Relaxed structures from a DFT study of Au on In's site in InP (F-43m)

They can include metastable forms and reference structures, such as a clean host or a free molecule. Learned potentials proposed many of the starting structures, and made any amorphous part.

A periodic cell (AuIn127P128, charge -1, net moment 1 μB), relaxed in r2SCAN:
256
Lattice="-11.8135 11.8135 11.8135 11.8135 -11.8135 11.8135 11.8135 11.8135 -11.8135" pbc="T T T"
In 11.813 8.861 -8.86
P 13.288 7.383 -7.383
P 10.336 10.338 -7.385
In 11.812 5.911 -5.9
In 8.859 8.859 -5.908
In 8.853 14.765 -5.908
P 7.39 4.433 -4.422
P 13.288 4.434 -4.421
P 19.171 4.433 -4.405
P 4.43 7.376 -4.429
P 10.34 7.394 -4.422
P 7.379 10.335 -4.435
P 7.376 16.247 -4.437
In 5.903 8.858 -2.956
In 8.854 11.814 -2.955
In 5.89 14.767 -2.969
In 5.922 2.953 -2.937
In 11.813 2.954 -2.944
In 17.704 2.954 -2.937
In 8.863 5.914 -2.948
In 14.76 5.918 -2.942
In 11.809 8.881 -2.94
P 1.479 1.478 -1.473
P 7.397 1.472 -1.462
P 13.286 1.471 -1.469
P 19.189 1.475 -1.47
P 4.437 4.433 -1.47
P 10.34 4.437 -1.469
P 16.229 4.435 -1.462
P 1.476 7.38 -1.474
P 7.387 7.394 -1.472
P 13.289 7.404 -1.466
P 4.425 10.335 -1.48
P 10.342 10.367 -1.463
P 7.358 13.288 -1.501
P 4.423 16.246 -1.484
In 0.001 0.004 0.001
In 2.959 2.951 0.002
In 8.869 2.954 0.01
In 14.757 2.953 0.01
In 20.667 2.956 0.002
In -0.002 5.904 0.001
In 5.912 5.914 0.003
In 11.811 5.924 0.007
In 2.951 8.859 -0.001
In 8.861 8.885 0.002
In 5.904 11.814 -0.005
In 8.846 14.743 -0.013
In 2.952 14.765 -0.006
In 5.906 17.713 0.003
P 1.477 -1.475 1.478
P 4.439 1.473 1.479
P 10.341 1.469 1.482
P 16.235 1.471 1.481
P 22.145 1.477 1.479
P 1.481 4.43 1.479
P 7.391 4.437 1.481
P 13.285 4.438 1.482
P 19.187 4.434 1.479
P -1.478 7.383 1.478
P 4.437 7.393 1.48
P 10.34 7.407 1.481
P 1.475 10.338 1.476
P 7.396 10.367 1.483
P 4.426 13.292 1.474
P 1.474 16.244 1.472
P 7.378 16.236 1.468
P -1.476 19.196 1.476
P 4.427 19.194 1.477
In 5.919 8.881 2.949
In 8.897 11.897 2.921
In 2.96 -0.003 2.955
In 8.866 -0.016 2.955
In 14.76 -0.016 2.952
In 20.667 -0.003 2.953
In -0.001 2.954 2.954
In 5.915 2.954 2.954
In 11.813 2.954 2.954
In 17.711 2.954 2.954
In 2.959 5.911 2.953
In 8.867 5.924 2.952
In 14.759 5.924 2.955
In -0.001 8.861 2.954
In 11.813 8.905 2.954
In -2.953 11.818 2.955
In 2.952 11.818 2.952
In -0.001 14.767 2.954
In 5.91 14.767 2.954
In -2.953 17.717 2.952
In 2.952 17.717 2.955
P 4.437 -1.486 4.427
P 10.34 -1.5 4.426
P 16.233 -1.496 4.429
P 1.481 1.477 4.429
P 7.391 1.471 4.427
P 13.285 1.469 4.426
P 19.187 1.473 4.429
P -1.482 4.43 4.429
P 4.439 4.434 4.429
P 10.341 4.438 4.426
P 16.235 4.437 4.427
P 1.477 7.383 4.429
P 7.393 7.404 4.429
P 13.286 7.407 4.426
P -1.476 10.338 4.431
P 4.427 10.341 4.43
P 10.344 10.393 4.422
P -4.427 13.292 4.433
P 1.474 13.291 4.435
P 7.378 13.298 4.439
P -1.475 16.244 4.435
P 4.426 16.243 4.433
P -4.428 19.194 4.43
In 5.904 -5.906 5.912
In 2.951 -2.952 5.908
In 8.861 -2.977 5.906
In 14.75 -2.993 5.89
In -0.002 0.004 5.906
In 5.912 -0.006 5.904
In 11.811 -0.016 5.9
In 17.709 -0.011 5.901
In 2.959 2.956 5.906
In 8.869 2.953 5.897
In 14.757 2.954 5.897
In 0.001 5.903 5.906
In 5.917 5.918 5.901
In 11.815 5.924 5.9
In -2.952 8.859 5.908
In 2.954 8.862 5.906
In 8.876 8.9 5.89
In -5.905 11.814 5.912
In 0 11.81 5.914
In 5.906 11.821 5.904
In -2.953 14.765 5.913
In 2.952 14.77 5.913
P 13.298 -7.391 7.389
P 10.342 -4.459 7.37
P 4.425 -4.427 7.387
P 1.476 -1.472 7.381
P 7.388 -1.486 7.379
P 13.289 -1.496 7.373
P -1.48 1.478 7.38
P 4.437 1.475 7.377
P 10.34 1.471 7.376
P 16.229 1.472 7.37
P 1.479 4.429 7.38
P 7.397 4.435 7.37
P 13.286 4.437 7.376
P -1.477 7.38 7.381
P 4.433 7.387 7.379
P 10.337 7.404 7.373
P -4.426 10.335 7.387
P 1.473 10.328 7.391
P 7.382 10.345 7.384
P -7.359 13.288 7.409
P -1.475 13.287 7.393
P 4.423 13.288 7.391
In 11.809 -2.974 8.847
In 14.76 -0.011 8.849
In 5.922 2.954 8.844
In 8.866 5.918 8.849
In 11.817 8.881 8.848
In 8.854 -5.906 8.862
In 14.764 -5.914 8.86
In 5.903 -2.95 8.864
In 2.95 0.008 8.861
In 8.863 -0.006 8.855
In -0.001 2.954 8.864
In 11.813 2.954 8.852
In -2.951 5.9 8.861
In 2.958 5.907 8.859
In 14.763 5.914 8.855
In 0.004 8.84 8.873
In -5.904 8.858 8.864
In 5.909 8.863 8.857
In -8.855 11.814 8.862
In -2.948 11.803 8.871
In 2.95 11.808 8.866
In 8.862 11.821 8.86
P 10.333 -7.384 10.341
P 7.379 -4.427 10.342
P 4.43 -1.468 10.337
P 10.34 -1.486 10.33
P 1.485 1.485 10.332
P 7.39 1.475 10.33
P 13.288 1.473 10.328
P -1.486 4.423 10.332
P 4.455 4.433 10.312
P 10.338 4.434 10.328
P -4.431 7.376 10.337
P 7.388 7.387 10.333
P 13.286 7.393 10.33
P -7.38 10.335 10.342
P -1.476 10.318 10.348
P 4.425 10.327 10.342
P 10.336 10.341 10.34
P 1.47 7.354 10.35
In 5.895 -5.895 11.82
In 8.859 -2.952 11.815
In 2.936 -2.913 11.831
In 5.906 0.008 11.817
In 11.812 -0.003 11.807
In 2.966 2.978 11.801
In 8.861 2.956 11.807
In 5.908 5.907 11.808
In 11.814 5.911 11.807
In -2.937 8.821 11.831
In 2.951 8.836 11.815
In -8.86 8.859 11.815
In 8.861 8.862 11.813
In -5.896 11.803 11.82
In 0.001 11.797 11.821
In 5.901 11.808 11.817
In -0.033 0.084 11.851
In 0.032 5.824 11.851
P 4.419 -4.41 13.292
P 7.385 -1.473 13.29
P 1.468 -1.42 13.299
P 4.434 1.485 13.282
P 10.338 1.477 13.286
P -1.449 1.608 13.32
P 1.447 4.299 13.319
P 7.386 4.429 13.287
P -1.469 7.328 13.298
P 4.416 7.355 13.296
P -4.42 10.317 13.292
P 1.472 10.314 13.294
P 7.376 10.328 13.294
In 2.916 5.824 14.734
In 8.853 -5.903 14.768
In 5.893 -2.932 14.772
In 2.915 0.084 14.8
Au -0.001 2.953 14.767
In 5.903 2.954 14.767
In -2.916 5.823 14.799
In -5.894 8.84 14.771
In -0.001 8.816 14.767
In 5.894 8.84 14.763
P 7.376 -4.42 16.241
P 4.416 -1.447 16.238
P 1.447 1.608 16.216
P -1.448 4.299 16.215
P 1.468 7.328 16.236
P -4.417 7.354 16.238
P 4.434 4.423 16.252
In 5.901 -5.9 17.717
In 2.951 -2.929 17.719
In 0.032 0.084 17.683
In 2.966 2.93 17.734
In -2.967 2.977 17.734
In -0.033 5.823 17.683
In 5.906 5.9 17.718
P 4.425 -4.42 19.193
P 1.47 -1.447 19.184
P -1.486 1.485 19.202
In -0.001 2.954 20.671

A periodic cell (AuIn127P128, charge -2), relaxed in r2SCAN:
256
Lattice="-11.8135 11.8135 11.8135 11.8135 -11.8135 11.8135 11.8135 11.8135 -11.8135" pbc="T T T"
In 11.813 8.86 -8.86
In 8.862 11.816 -8.86
P 13.292 7.383 -7.383
P 10.337 10.337 -7.381
P 7.383 13.29 -7.381
In 8.855 8.855 -5.908
P 13.292 4.43 -4.43
P 19.195 4.427 -4.428
P 10.337 7.38 -4.433
P 7.381 10.334 -4.432
In 11.813 2.953 -2.953
In 17.723 2.96 -2.956
In 8.855 5.905 -2.957
In 5.9 8.854 -2.959
In 14.764 5.912 -2.948
In 11.806 8.863 -2.95
In 8.855 11.809 -2.943
In 5.909 14.76 -2.95
In 2.958 17.718 -2.948
P 7.387 1.477 -1.472
P 13.289 1.474 -1.476
P 4.426 4.43 -1.482
P 10.337 4.432 -1.476
P 16.239 4.43 -1.472
P 7.381 7.381 -1.478
P 13.29 7.389 -1.473
P 4.427 10.334 -1.478
P 10.339 10.335 -1.478
P 1.478 13.29 -1.476
P 7.381 13.293 -1.478
P 4.435 16.244 -1.473
P 1.476 19.193 -1.472
In 2.951 2.95 -0.009
In 8.862 2.952 0.003
In 14.764 2.954 0.003
In 5.902 5.905 -0.005
In 11.81 5.916 0.003
In 2.951 8.855 -0.005
In 8.855 8.869 -0.004
In -0.001 11.816 0.003
In 5.916 11.809 -0.004
In 11.76 11.858 0.045
In 8.904 14.713 0.045
In 2.962 14.764 0.003
In 0 17.717 0.003
P 1.476 -1.477 1.475
P 19.2 -1.473 1.478
P -1.475 1.478 1.474
P 4.429 1.477 1.475
P 10.338 1.473 1.479
P 16.243 1.475 1.478
P 1.475 4.428 1.474
P 7.383 4.432 1.478
P 13.288 4.433 1.479
P -1.477 7.383 1.475
P 4.426 7.38 1.478
P 10.337 7.393 1.478
P 1.478 10.337 1.478
P 7.381 10.335 1.48
P -1.481 13.292 1.479
P 4.439 13.291 1.478
P 1.48 16.242 1.479
P -1.479 19.196 1.478
In 5.909 8.863 2.947
In 8.904 11.858 2.901
In 5.909 -2.956 2.961
In 2.95 0.003 2.955
In 8.862 -0.009 2.957
In 14.764 -0.009 2.951
In 0 2.953 2.954
In 5.906 2.953 2.954
In 11.813 2.953 2.954
In 17.72 2.953 2.954
In -2.951 5.904 2.955
In 2.95 5.904 2.953
In 8.862 5.916 2.951
In 14.764 5.916 2.957
In 0 8.86 2.954
In 11.813 8.89 2.954
In 2.962 11.816 2.951
In 0 14.767 2.954
In 5.936 14.767 2.954
In 2.962 17.718 2.957
P 7.381 -4.429 4.428
P 19.191 -4.433 4.431
P 4.426 -1.473 4.43
P 10.337 -1.487 4.43
P 16.24 -1.482 4.431
P 1.474 1.478 4.434
P 7.383 1.475 4.43
P 13.288 1.473 4.429
P -1.475 4.428 4.434
P 4.429 4.43 4.433
P 10.338 4.433 4.429
P 16.243 4.432 4.43
P -4.427 7.38 4.43
P 1.476 7.383 4.433
P 7.386 7.389 4.431
P 13.289 7.393 4.43
P -1.479 10.337 4.43
P 4.435 10.34 4.431
P 10.339 10.361 4.428
P 1.48 13.292 4.429
P 7.408 13.293 4.428
P -1.481 16.242 4.429
P 4.439 16.243 4.43
In 5.916 -5.903 5.912
In 8.855 -2.963 5.912
In 14.751 -2.975 5.892
In 2.951 -2.949 5.912
In -0.004 0.002 5.917
In 5.902 0.002 5.912
In 11.81 -0.009 5.905
In 17.715 -0.005 5.905
In -2.952 2.95 5.916
In 2.951 2.956 5.917
In 8.862 2.954 5.905
In 14.764 2.952 5.905
In -5.903 5.905 5.912
In 0.003 5.904 5.916
In 5.911 5.912 5.905
In 11.816 5.916 5.905
In -2.952 8.855 5.912
In 2.958 8.865 5.905
In 8.875 8.882 5.892
In 0 11.816 5.905
In 5.928 11.829 5.892
In -2.963 14.764 5.905
In 2.962 14.77 5.905
In -0.001 17.717 5.905
P 4.427 -4.428 7.386
P 10.339 -4.429 7.386
P 16.239 -4.435 7.38
P 1.477 -1.474 7.39
P 7.381 -1.474 7.386
P 13.29 -1.482 7.381
P -1.476 1.477 7.394
P 4.426 1.476 7.39
P 10.337 1.475 7.384
P 16.239 1.477 7.38
P -4.427 4.43 7.39
P 1.475 4.429 7.394
P 7.387 4.43 7.38
P 13.289 4.432 7.384
P -7.382 7.381 7.386
P -1.478 7.38 7.39
P 4.432 7.386 7.382
P 10.336 7.389 7.381
P -4.428 10.334 7.386
P 1.476 10.34 7.38
P 7.387 10.341 7.38
P 13.287 10.335 7.386
P -7.382 13.293 7.386
P -1.479 13.29 7.384
P 4.435 13.29 7.381
P -4.436 16.244 7.381
In 14.751 -5.922 8.839
In 8.875 11.829 8.839
In 8.855 -5.903 8.851
In 11.806 -2.956 8.858
In 5.9 -2.947 8.867
In 2.937 0.015 8.882
In 8.855 0.002 8.865
In 14.764 -0.005 8.856
In 0 2.953 8.89
In 5.903 2.96 8.864
In 11.813 2.953 8.861
In -2.938 5.891 8.882
In 2.957 5.911 8.87
In 8.862 5.912 8.856
In -5.901 8.854 8.867
In 0.007 8.857 8.864
In 5.913 8.866 8.855
In 11.82 8.863 8.858
In -2.952 11.808 8.865
In 2.958 11.815 8.856
In -5.91 14.76 8.858
P 10.337 -7.385 10.328
P 7.381 -4.428 10.34
P 13.29 -4.433 10.332
P 4.425 -1.473 10.342
P 10.337 -1.473 10.341
P 7.377 1.476 10.341
P 4.431 4.427 10.336
P 10.334 4.43 10.338
P -4.426 7.379 10.342
P 1.473 7.385 10.336
P 7.385 7.386 10.335
P -7.382 10.334 10.34
P -1.478 10.331 10.34
P 4.432 10.339 10.335
P 10.336 10.34 10.332
P 7.386 13.29 10.332
P 1.473 1.48 10.362
P -1.474 4.427 10.362
In 8.862 -8.857 11.805
In 5.902 -5.902 11.816
In 11.81 -5.909 11.805
In 2.937 -2.932 11.83
In 8.855 -2.949 11.816
In 5.885 0.015 11.83
In 8.851 2.956 11.816
In -5.886 5.891 11.83
In 5.897 5.911 11.81
In -2.938 8.838 11.83
In -8.856 8.855 11.816
In 2.957 8.851 11.81
In 8.862 8.865 11.809
In -5.903 11.808 11.816
In 0.003 11.804 11.816
In 5.911 11.815 11.809
In 2.909 3.007 11.858
In 0.053 5.862 11.858
P 7.383 -7.384 13.289
P 4.426 -4.425 13.29
P 1.473 -1.452 13.294
P 7.377 -1.474 13.29
P 4.405 1.48 13.294
P -4.406 4.427 13.294
P 7.373 4.429 13.292
P -7.378 7.38 13.29
P -1.474 7.359 13.294
P 4.431 7.385 13.294
P -4.427 10.331 13.29
P 1.475 10.327 13.292
P -1.412 1.542 13.356
P 1.411 4.364 13.356
In 2.909 5.862 14.714
In 5.903 -2.951 14.775
In 2.908 0.044 14.821
In 8.85 0.002 14.771
Au 0 2.953 14.767
In 5.877 2.953 14.768
In -2.91 5.862 14.821
In 8.851 5.904 14.764
In 0 8.83 14.768
In 5.903 8.857 14.76
P 4.431 -1.478 16.241
P 1.41 1.542 16.178
P 7.373 1.477 16.243
P -1.412 4.364 16.179
P 4.405 4.427 16.241
P 1.473 7.359 16.241
In 2.957 -2.944 17.725
In 0.053 0.044 17.676
In 5.897 -0.005 17.725
In 2.909 2.9 17.676
In -2.91 3.007 17.677
In -0.054 5.862 17.677
In 5.885 5.891 17.705
P -1.474 1.48 19.173
P 1.473 4.427 19.173
In 0 2.953 20.645
In 2.957 -0.005 20.665
P 1.475 1.477 22.141
In 0.003 0.002 23.618
